Simulation summary

Compound & Space group & Method & Result \\
\hline
monoclinic SnSiS3 & P21/c, #14 & r2SCAN+rVV10 & stiffness coefficient c44 23.0 GPa; stiffness coefficient c55 18.8 GPa; stiffness coefficient c66 14.4 GPa; stiffness coefficient c15 -2.9 GPa; stiffness coefficient c25 2.8 GPa; stiffness coefficient c35 -12.7 GPa \\
monoclinic PdRhO4 & P21/c, #14 & r2SCAN meta-GGA & stiffness coefficient c44 126 GPa; stiffness coefficient c55 104 GPa; stiffness coefficient c66 168 GPa; stiffness coefficient c15 31.0 GPa; stiffness coefficient c25 -29.5 GPa; stiffness coefficient c35 23.4 GPa \\
monoclinic BaAl2P2 & P21/m, #11 & r2SCAN meta-GGA & stiffness coefficient c11 88.9 GPa; stiffness coefficient c12 43.7 GPa; stiffness coefficient c13 30.6 GPa; stiffness coefficient c22 120 GPa; stiffness coefficient c23 15.1 GPa; stiffness coefficient c33 109 GPa \\
SrCa3IrO6 & C2 & r2SCAN meta-GGA & stiffness coefficient c46 11.5 GPa \\
orthorhombic FeNiPd4 & Cmmm, #65 & r2SCAN meta-GGA & stiffness coefficient c11 250 GPa; stiffness coefficient c12 161 GPa; stiffness coefficient c13 141 GPa; stiffness coefficient c22 239 GPa; stiffness coefficient c23 162 GPa; stiffness coefficient c33 249 GPa \\
monoclinic Tl2ZrS3 & P21/m, #11 & r2SCAN+rVV10 & stiffness coefficient c46 -9.7 GPa \\
monoclinic Ba2Zn3In2 & C2/m, #12 & r2SCAN meta-GGA & stiffness coefficient c11 55.5 GPa; stiffness coefficient c12 23.9 GPa; stiffness coefficient c13 18.8 GPa; stiffness coefficient c22 67.8 GPa; stiffness coefficient c23 19.3 GPa; stiffness coefficient c33 75.0 GPa \\
tetragonal BaMg2AgSi & I4mm, #107 & r2SCAN meta-GGA & stiffness coefficient c11 90.1 GPa; stiffness coefficient c12 18.6 GPa; stiffness coefficient c13 33.4 GPa; stiffness coefficient c33 68.1 GPa; stiffness coefficient c44 30.1 GPa; stiffness coefficient c66 24.4 GPa \\
CsBiF6 & R-3 & r2SCAN meta-GGA & stiffness coefficient c15 -0.6 GPa \\
VPd8 & I4/mmm & r2SCAN meta-GGA & stiffness coefficient c11 280 GPa; stiffness coefficient c12 104 GPa; stiffness coefficient c13 159 GPa; stiffness coefficient c33 228 GPa; stiffness coefficient c44 96.0 GPa; stiffness coefficient c66 37.8 GPa \\
Cd2Ge3O8 & C2/m & r2SCAN meta-GGA & stiffness coefficient c11 248 GPa; stiffness coefficient c12 80.1 GPa; stiffness coefficient c13 126 GPa; stiffness coefficient c22 299 GPa; stiffness coefficient c23 136 GPa; stiffness coefficient c33 275 GPa \\
scheelite-type yttrium orthovanadate & - & r2SCAN meta-GGA & stiffness coefficient c11 257 GPa; stiffness coefficient c12 128 GPa; stiffness coefficient c13 103 GPa; stiffness coefficient c33 223 GPa; stiffness coefficient c44 61.1 GPa; stiffness coefficient c66 76.7 GPa \\